DFT-PBEsol run on La2Zn2SiGe [P-6m2] finished: mass density = 6.395 g/cm^3, average distance from each atom to its closest neighbor = 2.698 Å, a = 4.206 Å, lattice parameter c = 8.633 Å, average distance from the La site to its 12 nearest neighbors = 3.249 Å
DFT-PBEsol run on YNi2B2 [Fddd], uniaxial strain ε = -2% along [001] finished: density of states within about 0.2 eV of the Fermi energy = 0.495 states/eV per atom, strain-induced change in total energy = 1.601 meV atom⁻¹, uniaxial stress (tension positive) = -2.378 GPa